DFT results

trigonal F2Na3Sb (P-3m1), wavelength: 633, thickness: 10
functional: r2SCAN, for the best-conducting or the mean polarisation
lowest plasmon energy for the electric field along the most conductive direction or averaged over directions: 1.89 eV
threshold energy for interband transitions to give ε″ = 1 (most conductive or averaged polarisation): 1.89 eV

Ti2SiAs3 (P-4m2)
functional: r²SCAN
V/N: 16 Å^3/atom

triclinic Br4SeW (P-1)
functional: HSE
calculated lowest direct bandgap: 2.07 eV

hexagonal B6ScTi2 (P6/mmm)
functional: r²SCAN
V/N: 9 Å^3/atom

tetragonal CLuOs (P4/mmm)
functional: r2SCAN+rVV10
volumetric mass density: 13.91 g cm⁻³
E_hull (compound itself excluded from the hull): 125 meV/atom
E_coh: 7.30 eV per atom
electronic density of states at the Fermi level N(EF): 0.34 per eV per atom

RbAg(IO3)4 (P1)
functional: DD-r2SCANH with spin-orbit coupling
calculated band gap: 3.0 eV

tetragonal Al3As2CuSe2 (P-4m2)
functional: r²SCAN
ion-clamped dielectric constant: 7.60
lowest zone-center optical phonon frequency: 61 cm-1
highest optical phonon frequency for q → 0 including the nonanalytic term: 405 cm-1

rhombohedral BiAlO3 (R3c)
functional: HSE
calculated band gap: 4.2 eV

cubic Cl6In2NaSc (Fm-3m)
functional: r2SCAN+rVV10
net spin moment: 0.0 Bohr magnetons per atom

tetragonal PdSi3Sr (I4mm)
functional: anisotropic Eliashberg theory in r2SCAN
superconducting transition temperature from anisotropic Eliashberg theory with the r2SCAN functional: 3.0 K

trigonal LiSeTeZr (P3m1)
functional: HSE
formation energy: -1.3 eV per atom

BaPtGe (P213)
functional: r²SCAN
net spin moment: 0.0 Bohr magnetons per atom